Calculated properties

formula	case	functional	remark	result
Si at the coincidence interface of Ru(0001) with Si-terminated 3C-SiC(111)	minimum-energy site, areal solute density 1/0.76 nm⁻², commensurate 4:3 surface cells, θ = 30°, ε(SiC) = 1.4%, 1.4%	r²SCAN	an idealized interface, with no sites tried inside the SiC	shortest Si-Ru distance from the solute 2.52 Å; shortest Si-C distance from the solute 3.07 Å; shortest Si-Si distance from the solute 3.09 Å; Bader charge of the Si solute 0.45 e; Hirshfeld magnetic moment of the Si solute 0.00 μB; Voronoi volume of the Si solute 14.2 Å³
hcp-Ru STGB (20$\bar{2}$1)[1$\bar{2}$10] with Si solute	lowest-energy site, one solute atom per 0.72 nm²	r²SCAN	-	shortest Si-Ru distance from the solute 2.40 Å; Bader charge of the Si solute 0.47 e; Voronoi volume of the Si solute 13.3 Å³